{"compound": "Bi/Au(111) (single adatom, B step, triangular microfacet)", "method": "transition-state theory on RPBE with r2SCAN+rVV10's prefactor", "remark": "the same calculation in r2SCAN+rVV10 missed its lab check on barriers", "edge-diffusion jump rate per path along the base of the step at 25 °C [s⁻¹]": 1.2e+06, "edge-diffusion jump rate per path along the base of the step at 100 °C [s⁻¹]": 1.9e+07, "edge-diffusion jump rate per path along the base of the step at 250 °C [s⁻¹]": 4.4e+08, "edge-diffusion jump rate per path along the base of the step at 400 °C [s⁻¹]": 2.5e+09}
{"compound": "a-Si3N4 (4.3 F nm⁻², 4.3 NH nm⁻²)", "system": "etch step (*N)2(*NH)SiF + COF2(g) → (*N)2SiF2 + *NH(COF) (COF2 breaking the Si-N back bond (to *NH)), Si center, neighbors before reaction F (1.59 Å), N (1.69 Å), N (1.80 Å) and N (1.84 Å), scission of the 1.69 Å bond, 1.16 nm² cell", "method": "HSE06-D3(BJ)//r2SCAN+rVV10", "remark": "one patch of a glass that a learned potential made; one site of one small amorphous model; the surface is metastable, as it has a lower form", "calculated pre-reaction bandgap of the thin slab with surface states [eV]": 4.97, "HOMO level of the slab before the etch step (E_vac = 0) [eV]": -6.93, "energy of the lowest unoccupied state of the initial slab, referenced to vacuum [eV]": -1.96}
{"compound": "adsorbed atomic N on an α-cristobalite SiO2(101) slab with 4.9 OCH3 groups per nm²", "system": "0.61 adsorbates per nm²", "method": "r2SCAN+rVV10", "remark": "at best metastable, as a reacted form is lower in r2SCAN+rVV10", "Bader charge on the adsorbate (net, positive for electron loss) [e]": -0.01, "vacuum level shift upon adsorption [eV]": 0.04, "absolute Hirshfeld spin moment of the adsorbate [μ_B]": 2.86}
{"compound": "titanium disilicide", "space_group": "Cmcm", "system": "Cr_Si, most stable of the symmetry-inequivalent sites", "method": "r²SCAN", "remark": "not checked against measurements", "solution energy of Cr relative to bulk Cr and bulk Si [eV]": 0.92}
{"compound": "amorphous La2Si2O7 network", "system": "reaction Si-O + HF → Si-F + H-O of one molecule with one Si-O bond, one reaction site chosen for a low transition state: 1.61 Å bond, attacked Si 4-fold coordinated by O, leaving O linked to 1 Si and 2 La, making angles of 121° and 125° with the bond", "method": "r2SCAN+rVV10", "remark": "not checked against measurements; a learned potential made the glass; other bonds change too; the search is unsure in glasses with a metal", "pre-reactive complex energy relative to the separated reactants (free molecule and empty glass) [eV]": -0.64}
{"compound": "a free-standing (0001) film of 7 cation layers cut from wurtzite (P63mc) AlN", "system": "2×2 cell, with 3 × (OH⁻ added on the positive face and H⁺ added on the negative face), doped with 1 Y for Al per 33 Å² cell, dopants in the outermost cation layer at the polarization's negative face", "method": "r2SCAN+rVV10", "remark": "not checked against measurements; includes a lasting rearrangement of the host", "mean change on doping in the bond vectors of cation layer 1, counted from the polarization's positive face [Å]": 0.00, "mean change on doping in the bond vectors of cation layer 2, counted from the polarization's positive face [Å]": 0.00, "mean change on doping in the bond vectors of cation layer 3, counted from the polarization's positive face [Å]": 0.00, "mean change on doping in the bond vectors of cation layer 4, counted from the polarization's positive face [Å]": 0.00, "mean change on doping in the bond vectors of cation layer 5, counted from the polarization's positive face [Å]": 0.01, "mean change on doping in the bond vectors of cation layer 6, counted from the polarization's positive face [Å]": 0.05}
{"compound": "initially bare Al(110), then modified (added O: 1.1 per nm²)", "system": "recoil ejection of O from the surface, kick along the outward normal to the O atom, which has 3 O-Al bonds to the surface and is outermost, 0.90 nm² cell at 0 K, one trajectory after a recoil of 9.075 eV", "method": "r2SCAN molecular dynamics", "perpendicular kinetic energy E⊥ of O at 5.24 fs [eV]": 8.14, "perpendicular kinetic energy E⊥ of O at 10.98 fs [eV]": 6.07, "perpendicular kinetic energy E⊥ of O at 16.57 fs [eV]": 4.19, "perpendicular kinetic energy E⊥ of O at 24.68 fs [eV]": 2.70, "perpendicular kinetic energy E⊥ of O at 34.31 fs [eV]": 1.78, "perpendicular kinetic energy E⊥ of O at 47.81 fs [eV]": 1.04}
{"compound": "IrAl", "space_group": "Pm-3m", "system": "vacancy-mediated migration of Li, replacing iridium, with an iridium-site vacancy as its partner", "method": "r²SCAN", "remark": "not checked against measurements; the ideal crystal is unstable in this method; may not be converged with the cell's size", "impurity–vacancy binding energy (positive if attractive) [eV]": -0.16}
{"compound": "Ir(acac)(CO)2/Ir(100)", "system": "acac: acetylacetonate", "method": "rev-vdW-DF2", "shortest Ir(adsorbate)–Ir(surface) bond length [Å]": 2.70, "smallest bond length between C of the adsorbate and Ir of the surface [Å]": 1.99, "smallest bond length between O of the adsorbate and Ir of the surface [Å]": 2.04, "d_max(C-C) within the adsorbate [Å]": 1.52, "d_max(Ir-O) within the adsorbate [Å]": 2.25, "d_max(C-O) within the adsorbate [Å]": 1.42}
{"compound": "Si-O scission by H3PO4(aq) in SiF3-OAl(OH)2(H2O) (Al silicate cluster)", "system": "3 additional explicit water molecules, 1 M etchant, associative mechanism", "method": "ωB97M-V/C-PCM//B3LYP-D4", "remark": "this method missed its lab check; the change with temperature is unreliable; the metal has fewer neighbors than in many solids, so may react far more easily than its film; the metal may hold too few waters; forms with a further bridge, which can be much lower, were left out", "log10 of the pseudo-first-order Eyring rate constant per bond in s⁻¹ at 80 °C and 1 mol/L etchant": 5.9, "log10 of the pseudo-first-order Eyring rate constant per bond in s⁻¹ at 160 °C and 1 mol/L etchant": 6.6}
{"compound": "BPSG oxide with atomic ratios B/Si = 3/14 and P/Si = 2/14 (simulation cell Si28B6P4O75)", "system": "reaction B-O + CH3OH → B-OCH3 + H-O of one molecule with one B-O bond, at one 1.35 Å bond picked for a low product, with the attacked B bonded to 3 O, and the leaving O to 1 B and 1 Si at an angle of 155° to the bond, with the molecule beside it, before it reacts", "method": "r2SCAN+rVV10", "remark": "the glass is a bond-switching model", "leaving-group distance d(B–O_lg) at the attacked B [Å]": 1.43, "B(attacked)–O(molecule) distance [Å]": 1.57, "O–H distance (O from the molecule, H the transferred atom) [Å]": 1.05, "distance d(O–H) between the leaving and transferred atoms [Å]": 2.51}
{"compound": "a-GaZnO (Ga:Zn = 1:1)", "system": "Zn atom (with a share of the trapped electrons; neighbours O at 1.96, 2.10 and 2.13 Å; nearest metal Ga at 2.59 Å; 1.66 Å from the defect) at an O vacancy (charge 0; the missing O was bonded to 2 Ga and 1 Zn; nearest metals Ga at 1.6 Å, Zn at 1.7 Å, Ga at 2.8 Å, Zn at 3.0 Å and Ga at 3.2 Å)", "method": "HSE06 ΔSCF on r2SCAN geometries", "remark": "not checked against measurements; a learned potential made the glass", "zinc 2p core-level binding energy minus its mean value in the film without defects [eV]": -0.01}
{"compound": "A-lanthana", "system": "(Si_La + Si_La) complex, 0 charge state, slightly distorted from Cs to C1 symmetry", "method": "PBEsol at r2SCAN's lattice", "⟨d(Si–O)⟩ (4 neighbors, defect Si with the smaller minimum Si–O distance) [Å]": 1.668, "mean bond length d_Si–O over 2 bonds of the defect Si whose shortest bond to O is the longer of the two [Å]": 1.738}
{"compound": "OH-terminated α-Al2O3(1-102) with 4.1 terminal OH nm⁻² and 4.1 bridging OH nm⁻²", "system": "band of the symmetric C-H stretch of CH3 bonded to Si (3 modes per cell) at the reacting site after the step O-H* + SiMe3(NMe2) → O-SiMe3* + HNMe2, lateral cell size 1.2 nm²", "method": "rev-vdW-DF2", "remark": "the product may have lower forms", "⟨d⟩ of the stretching bonds [Å]": 1.104}
{"compound": "HZO", "space_group": "Pc", "system": "(Ti_Hf + Al_Hf) complex, atomically ordered alloy, global-minimum geometry for each charge state q", "method": "HSE06", "remark": "the pair may not be bound; not checked against measurements", "(-3/-2) defect level above the top of the valence band [eV]": 5.23, "pressure derivative of the (-2/-3) level position above the valence-band maximum [meV/GPa]": 21, "linear pressure coefficient of E_CBM − ε(-2/-3) [meV/GPa]": -10}
{"compound": "C diffusion into the Al-terminated Al3Ti(110) surface", "system": "C areal density 1.4 nm⁻², from the energetically preferred site in the top 2.15 Å to that 2.15–5 Å below the surface", "method": "RPBE on rescaled rev-vdW-DF2 geometries", "remark": "not checked against measurements; a whole plane shifted sideways, so it may depend on the slab's size", "overall electronic energy barrier (w/o ZPVE) [eV]": 2.07}
{"compound": "NbSi2", "space_group": "P6222", "system": "Os on Nb's site", "method": "r²SCAN", "Bader charge on Os [e]": -1.01, "Os site moment, m(Os) [μ_B]": 0, "trace of the relaxation volume tensor [Å³]": -6.5, "shortest Os-Si interatomic distance [Å]": 2.58, "shortest Os-Nb interatomic distance [Å]": 3.26}
{"compound": "Co/Si-terminated CoSi2(110) slab with Mg substituted for one of its top-layer Si atoms", "method": "rev-vdW-DF2", "perpendicular height of magnesium measured from the outermost atoms of the clean surface [Å]": 0.43, "off-centre displacement of the magnesium atom [Å]": 0.49, "minimum Mg–Co interatomic distance [Å]": 2.59, "minimum Mg–Si interatomic distance [Å]": 2.75, "Bader charge on Mg [e]": 1.38, "Δr_max (host atoms) [Å]": 0.21}
{"compound": "substitutional Ta on the Si site at the Si-terminated CoSi2(111)/N-terminated WC-type TaN(0001) coincidence interface", "system": "A = 0.86 nm² per solute, coincidence lattice of 7:12 surface meshes, azimuthal rotation 10.9°, TaN strained by -2.2% and -2.2%", "method": "r²SCAN", "remark": "not checked against measurements; an idealized interface, with no sites tried inside the TaN; a lower structure may exist; the clean interface may be only metastable; the conductor would break within itself first; the fracture surfaces are metastable", "free-surface segregation energy (substitutional, bulk CoSi2 reference, solute on the CoSi2 fracture face, negative = binding) [eV]": -0.38}
{"compound": "Zn4SeS3", "space_group": "P-43m", "system": "interstitial Ta, an ordered alloy", "method": "r2SCAN with HSE06 band edges", "remark": "a lower state may be missing; a charge may not be stable; a further charge may be stable", "most positive thermodynamically stable charge state [e]": 5}
{"compound": "amorphous ZnSnO3 network", "system": "reaction Zn-O + H2O → Zn-OH + H-O of one molecule with one Zn-O bond, at one 1.98 Å bond picked for a low product, with the attacked Zn bonded to 5 O, and the leaving O to 2 Zn and 2 Sn at angles of 94°, 102° and 108° to the bond", "method": "r2SCAN+rVV10", "remark": "a learned potential made the glass", "ΔZPE of the pre-reaction complex (vs. free molecule + bare glass) [eV]": 0.13}
{"compound": "interstitial Ni in amorphous GeO2", "system": "lowest-energy site per supercell, averaged over supercells", "method": "HSE06 on r2SCAN geometries", "remark": "not checked against measurements; a learned potential made the glass; charge or spin leaves the guest in some cells; an electronic state is unsure; inside a band", "(-1/0) defect level above the top of the valence band [eV]": 5.43}
{"compound": "CoCp(CO)2 adsorbed on bare TiN(111), ending in Ti", "system": "undissociated, 1.08 molecules/nm²", "method": "r2SCAN+rVV10", "remark": "partly dissociated, with a bond stretched by over 18%; may include a change of the slab's magnetic state; the slab's magnetism is unchecked; the slab's magnetism is probably much exaggerated", "shortest C_ads–Ti_surf bond distance [Å]": 2.09, "shortest Co_ads–Ti_surf bond distance [Å]": 2.51, "shortest O_ads–Ti_surf bond distance [Å]": 2.09, "largest Co-C bond length change upon adsorption [Å]": 2.352, "largest C-O bond length change upon adsorption [Å]": 0.259, "maximum change in C–C bond length upon adsorption [Å]": 0.106}
{"compound": "RuO4 on anatase TiO2(101) with a fluorinated surface of 5.2 terminal F and 5.2 bridging F per nm²", "system": "undissociated, 0.86 molecules/nm²", "method": "ωB97M-V//r2SCAN+rVV10", "remark": "not checked against measurements", "binding energy to the surface (negative if bound) [eV]": -0.33}